First-principles data

Calculations on rhombohedral NaSbS2 (R-3m) with DFT-PBEsol yield a formation energy from the elements of -0.69 eV per atom.